Simulation summary

GaSb (F-43m, no. 216), N substituting for Sb at the (110) antiphase boundary, charge 0; r2SCAN (VASP) (remark: not checked against measurements); ΔE_seg (site adjacent to the fault plane, nearest position, negative = segregation favored) 0.327 eV; minimum segregation energy among sites near the fault, negative if attractive -0.065 eV